r2SCAN+U gives Ba2BiMnO6 [Fm-3m] a formation energy of -2.26 eV/atom.